DFT results

Ruddlesden–Popper Ti2Sr3O7(110) surface, terminated by a half layer of O, with Sr3Ti2O3 beneath by r2SCAN -> surface energy 1.12 J m-2
Zn2MgCa5(101) surface in I4/mcm, No. 140, terminated by a half layer of Ca, with Ca and Zn beneath by r2SCAN -> directionally averaged tensile surface stress 0.2 N/m